H adatom on Mo(110) precovered with 2.7 N(CH3)2 per nm², supercell area of 1.12 nm² / r²SCAN+rVV10//rev-vdW-DF2 (remark: the same calculation in rev-vdW-DF2 missed its lab check on clean surfaces) / formation energy (against H2(g)): -0.86 eV / change in adsorption energy from the clean surface (positive if weaker): -0.05 eV
the gas-phase dissociative ionization e⁻ + IrF(CO)2 → IrF(CO)⁺ + CO + 2 e⁻ / ωB97M-V//ωB97X-D3(BJ) (remark: not checked against measurements; unsure, as CCSD(T) disagrees; includes a large, rough spin-orbit shift) / thermochemical threshold energy at 0 K: 11.87 eV
isolated slab with 6 metal-atom layers built from bulk P21/c HfO2 in the (100) orientation, 2 O_ads (peroxide)/27 Å² on each face / one-shot HSE06 on r²SCAN+rVV10 orbitals and geometries (remark: not checked against measurements; the k-mesh can miss a band edge) / electron affinity (from the bulk band edge, mean of both faces): 4.33 eV
N2H4 on clean TiN(100), non-dissociative adsorption, θ = 0.86 nm⁻² / r²SCAN+rVV10 (remark: this method missed its lab check; the program warned about an electronic state) / adsorption energy (negative if bound): -1.21 eV
the gas-phase reaction BiPh3 + HF → BiPh2F + C6H6 / CCSD(T)//PBE0-D3(BJ) (remark: not checked against measurements) / reaction enthalpy at 298 K: -48.4 kJ/mol
amorphous In2O3 (a-In2O3), O atom (bonded to 4 In at 2.12 to 2.22 Å) (the higher in coupling of 2 such), melt-quench model no. 3, without defects / LAK on r²SCAN geometries (remark: such values missed their lab check; a learned potential made the glass) / quadrupole coupling C_Q of ¹⁷O: 1.91 MHz
the reaction CuCl* → Cu* + Cl* on Al-terminated θ-CuAl2(001) precovered with 3.4 CH3CH(CH2)CH3 per nm², 1.46 nm² cell / rev-vdW-DF2 (remark: this method missed its lab check on clean surfaces' barriers; the surface itself rearranges; the layer rearranges into a higher form than its reference, and a lower one may exist; no saddle, as the path falls straight to the products) / energy of the proposed path's top above the adsorbed reactant: 0.18 eV / energy of the proposed path's top above the separately adsorbed products: 0.82 eV / energy of the proposed path's top relative to the gas-phase reactant: -3.10 eV
α-cristobalite SiO2(101) terminated by 4.9 non-geminal single silanol groups per nm², reaction O-AlMe(OiPr)* + H → O-AlMe(OCMe2)* + H2 (hydrogen abstraction by a radical; following O-H* + AlMe2(OiPr) → O-AlMe(OiPr)* + CH4; the grafted Al is bonded to one O and one OH of the surface), 1.63 nm² supercell / transition-state theory on HSE06-D3(BJ)//r²SCAN+rVV10 (remark: not checked against measurements) / log10 of the rate of crossing the barrier in s⁻¹ (from the gas at 1 Torr, per free site, 100 °C): 5.3 / log10 of the rate of crossing the barrier in s⁻¹ (from the gas at 1 Torr, per free site, 200 °C): 5.3 / log10 of the rate of crossing the barrier in s⁻¹ (from the gas at 1 Torr, per free site, 300 °C): 5.3 / log10 of the rate of crossing the barrier in s⁻¹ (from the gas at 1 Torr, per free site, 400 °C): 5.4
diamond cubic Si (space group Fd-3m), tin–silicon complex (Sn_Si–Si_i), charge +1, spin 1/2, about Cs symmetry, nucleus: Si with 5 Si at 2.34 to 2.45 Å, 2.44 Å from the atom with the most spin / DD-PBE0 on HSE06 geometries (remark: this charge is never the stable one; the isotropic part lacks core polarization) / isotropic ²⁹Si hyperfine coupling a: -42.1 MHz / axial ²⁹Si hyperfine coupling b (A∥ = a + 2b): -2.83 MHz
amorphous In-Ga-Zn oxide (In:Ga:Zn = 1:3:2), O atom (bonded to 2 Ga and 1 Zn at 1.79 to 2.08 Å), defect-free, quenched sample 1 / HSE06 on r²SCAN geometries (remark: such values missed their lab check; a learned potential made the glass) / quadrupole coupling C_Q of ¹⁷O: 4.98 MHz
free-standing (001) slab of polar orthorhombic (Pca21) Hf0.5Zr0.5O2 with 2 cation layers, polar c axis, alternating Hf/Zr planes, 1 × (F⁻ added to the positive face, O → F on the negative face) per 26 Å² surface cell / r²SCAN on r²SCAN+rVV10 geometries (remark: not checked against measurements; it may have no barrier to the lower form; rough, as the bare film leaves this phase; only metastable) / energy change from the bare film (per pair of charges put on the faces, taking up HF and giving off H2O, negative if favorable): -1.483 eV
gaseous InH2Cl, name: chlorodihydridoindium / binary-encounter-Bethe (BEB) theory on Hartree-Fock orbitals with an ωB97M-V threshold (remark: not checked against measurements) / total electron-impact ionization cross section at 100 eV: 7.73 Å² / total electron-impact ionization cross section at 200 eV: 6.18 Å² / total electron-impact ionization cross section at 500 eV: 3.72 Å² / total electron-impact ionization cross section at 1000 eV: 2.29 Å²
amorphous InGaZnO4, In atom (bonded to 6 O; 3.69 Å from the defect) at an O vacancy holding one H (charge -1; as H on metal; the missing O was bonded to 1 In, 1 Ga and 1 Zn; nearest metals In at 1.5 Å, Ga at 1.6 Å, Ga at 2.6 Å, Ga at 3.5 Å and Ga at 3.6 Å) / LAK on r²SCAN geometries (remark: such values missed their lab check, which had only other elements; a learned potential made the glass; the structure isn't a minimum in HSE06; metals trap two of the electrons, and in HSE06 such forms are almost never as stable as charge +1) / quadrupole coupling C_Q of ¹¹⁵In: -107 MHz
the reaction HCOOH* + F* → HCOO* + HF* on W(110) / RPBE//rev-vdW-DF2 (remark: not checked against measurements) / reaction energy (each species adsorbed separately): 0.44 eV
Al(N(CH3)3) adsorbed on Al-terminated Al3Ti(110) / RPBE//rev-vdW-DF2 (remark: the same calculation in rev-vdW-DF2 missed its lab check) / formation energy (against Al(s), CH4(g), NH3(g) and H2(g)): 2.94 eV
the gas-phase reaction Mo(acac)3 → Mo(CH3C(O)CHC(CH2)O)(acac)2 + H, acac: acetylacetonate / a collision-limit estimate on ωB97M(2)//PBE0-D3(BJ) with Lindemann falloff (remark: not checked against measurements) / log10 of an upper bound on the rate constant in s⁻¹ (300 °C, in 100 Pa of N2): -15.0
orthorhombic YF3, germanium-for-yttrium substitution (Ge_Y) / r²SCAN with HSE06 band edges (remark: the carriers may be the host's own; a charge may not be stable; this method missed its lab check) / lowest stable charge: -3 e
Si(001) surface with a 2×1 surface unit cell and H termination, reaction SnH4(g) + H* → SnH3* + H2(g) (exchange with a surface group; the two bonds swap partners) at a surface Ge atom next to Si, 2.36 nm² supercell / rev-vdW-DF2//r²SCAN+rVV10 (remark: not checked against measurements) / activation barrier (from the adsorbed state): 1.61 eV / transition-state energy (relative to the separated reactants): 1.39 eV / reverse barrier (from the adsorbed products): 2.11 eV / overall barrier (largest rise from any state to a later one, desorption included): 1.61 eV
Mo(CO)6 on Ge(100)-(2×1) with each dimer atom capped by a single Cl, non-dissociative adsorption, θ = 0.78 nm⁻² / RPBE-D3//r²SCAN+rVV10 (remark: not checked against measurements) / adsorption energy (negative if bound): -0.30 eV
4H-SiC (space group P63mc), O on C's site next to a vacancy of C, 4H polytype, charge +2, on the C site with 4 Si at 1.89 Å and the C site with 4 Si at 1.88 to 1.90 Å / r2SCAN meta-GGA (remark: such values missed their lab check) / initial-state C 1s binding-energy shift from the perfect crystal (mean over 2 atoms 2.6 Å from the defect's centre): 1.14 eV / initial-state C 1s binding-energy shift from the perfect crystal (mean over 2 atoms 2.7 Å from the defect's centre): 1.06 eV / initial-state C 1s binding-energy shift from the perfect crystal (one atom 3.5 Å from the defect's centre): 1.08 eV / initial-state C 1s binding-energy shift from the perfect crystal (one atom 3.8 Å from the defect's centre): 0.72 eV / initial-state C 1s binding-energy shift from the perfect crystal (mean over 2 atoms 4.1 Å from the defect's centre): 1.00 eV / initial-state C 1s binding-energy shift from the perfect crystal (mean over 2 atoms 4.3 Å from the defect's centre): 0.69 eV
α-AlF3(11-20), reaction Al* + 3 F* + SiCl4(g) → Al vacancy + AlF2Cl(g) + SiFCl3(g) at a top Al atom (originally bonded to 5 F), 1.39 nm² supercell / rev-vdW-DF2//r²SCAN+rVV10 (remark: r2SCAN+rVV10 missed its lab check on which materials etch) / overall reaction energy per atom removed: 3.28 eV
CoSi2 (space group Fm-3m), fluorite-type structure, in uniaxial strain normal to (111), lateral lattice held / r2SCAN meta-GGA / strain energy (at 1.2% tensile strain): 1.7 meV/atom / strain energy (at 3% tensile strain): 10.6 meV/atom / strain energy (at 6% tensile strain): 40.0 meV/atom / strain energy (at 9% tensile strain): 82.4 meV/atom / strain energy (at 10.5% tensile strain): 106.0 meV/atom / strain energy (at 11.2% tensile strain): 118.0 meV/atom
alpha-Al2O3 (space group R-3c), Hf on Al's site, charge 0, spin 1/2, about C3 symmetry, nucleus: O with 3 Al at 1.84 to 2.00 Å and 1 Hf at 2.17 Å, 2.17 Å from the atom with the most spin, mean of 3 alike / DD-PBE0 on HSE06 geometries / isotropic ¹⁷O hyperfine coupling a: -11.8 MHz / axial ¹⁷O hyperfine coupling b (A∥ = a + 2b): -2.57 MHz / quadrupole coupling eQVzz/h of ¹⁷O: 2.53 MHz / net spin on the atom (in its Voronoi cell): 0.029 electrons
bare Rh(111) slab, F atom (in F3S; bonded to S; one of 3 alike) of reacted SF6 (split into F3S (on Rh) and 3 × F (on Rh)), θ = 1.01 nm⁻² / r²SCAN ΔSCF on r²SCAN+rVV10 geometries (remark: not checked against measurements; other products may be lower) / core-level F 1s binding-energy shift (relative to F bonded to S in gaseous SF6, after adding the adsorbate-free surface's work function): -3.77 eV / initial-state part of the F 1s shift (relative to F bonded to S in gaseous SF6, after adding the adsorbate-free surface's work function): -0.41 eV / final-state (screening) part of the F 1s shift (relative to F bonded to S in gaseous SF6, after adding the adsorbate-free surface's work function): -3.36 eV
amorphous 2:2:1 indium-gallium-zinc oxide, In atom (bonded to 5 O at 2.09 to 2.22 Å), melt-quench model no. 4, without defects / r2SCAN meta-GGA (remark: such values missed their lab check, which had only other elements; a learned potential made the glass) / quadrupole coupling C_Q of ¹¹⁵In: 123 MHz / field-gradient asymmetry η: 0.43
monolayer NbOBr2 (NbOI2 type), relaxed from a polar initial structure / DFT (PBEsol) (remark: the same calculation in r2SCAN+rVV10 missed its lab check) / polar displacement of the metals along the metal-oxygen chain axis: 0.101 Å
shorted TiC/KNbO3/TiC ferroelectric capacitor (tetragonal P4mm film, all layers (001)-oriented), 16 cation planes thick, ending in NbO2 below and KO above, rock-salt TiC strained to fit the film, abrupt single-domain model / TASK on r²SCAN+rVV10 geometries (remark: not checked against measurements; the electrode is strained by up to 8.1%; sensitive to the k-mesh; carriers spilled into the film in r2SCAN+rVV10, so barriers and fields reflect a pinned band edge, not the interface) / difference between the polarities in the two interfaces' mean electron barrier (polarized up minus down): -0.09 eV
amorphous 3:1:2 indium-gallium-zinc oxide, O atom (neighbours Zn at 1.91 Å (which has 4 O), In at 2.04 Å (5 O), In at 2.11 Å (5 O)), melt-quench model no. 5, without defects / HSE06 ΔSCF on r²SCAN geometries (remark: not checked against measurements; a learned potential made the glass) / core-level O 1s binding-energy shift (relative to its element's mean in the defect-free film): -0.41 eV
B2 ScCu (space group Pm-3m), r2SCAN structure / HSE06 hybrid DFT / mean Fermi velocity: 7.14 ×10⁵ m/s
gas-phase reaction Al(CH3CH(CH2)CH3)2(Me-amd) → Al(CH3CH(CH2)CH3)(Me-amd)(CH3) + CH3CHCH2, Me-amd: N,N'-dimethylacetamidinate / transition-state theory on CCSD(T)//PBE0-D3(BJ) with Lindemann falloff (remark: the same calculation in ωB97M-V missed its lab check on main-group rates) / log10 of the rate constant in s⁻¹ (300 °C, in 100 Pa of N2): -7.6
single Ni atom adsorbed on a two-monolayer pseudomorphic Ni film on Cu(111) / transition-state theory on r²SCAN+rVV10 with PBEsol's prefactor (remark: not checked against measurements; the added element's arrangement is assumed; only a scale, as the barrier is under 3 kT) / rate per path of hopping in the easiest direction (100 °C): 1.8e+11 s⁻¹ / rate per path of hopping in the easiest direction (250 °C): 3.9e+11 s⁻¹ / rate per path of hopping in the easiest direction (400 °C): 6e+11 s⁻¹
β-Ga2O3, interstitial palladium diffusion, path: the lowest for long-range travel along one line, charge +2 / r2SCAN meta-GGA (remark: not checked against measurements) / migration barrier: 1.09 eV